[G₀W₀@r2SCAN + r2SCAN+rVV10 relaxation energies] monoclinic As2Se3 (P21/c, No. 14), Ti interstitial defect (remark: a lower state may be missing; less sure for a partly filled d or f shell; not converged with the cell's size; not checked against measurements): (2−/0) transition level above the valence band = 1.67 eV
[DD-RSH-CAM] cubic ZnTe, Cr interstitial defect (remark: a lower state may be missing; the guest may have taken a host atom's site; spin-orbit coupling matters here, and is left out; less sure for a partly filled d or f shell; this method missed its lab check): (0/1+) donor level above the valence band = 2.30 eV, (0/1+) donor level below the conduction band = 0.51 eV